First-principles data

crystal  system  functional  remark  ¹⁷O quadrupole coupling constant (C_Q) [MHz]
amorphous-phase InGaZnO₄  O atom (bonded to 3 In; 3.29 Å from the defect) at an O vacancy (charge 0; the missing O was bonded to 1 In and 3 Ga; nearest metals Ga at 1.8 Å, Ga at 2.3 Å, Ga at 2.3 Å, In at 2.4 Å and Ga at 3.6 Å)  HSE06 on r²SCAN geometries  such values missed their lab check; a learned potential made the glass; it may ionize in a larger cell  4.48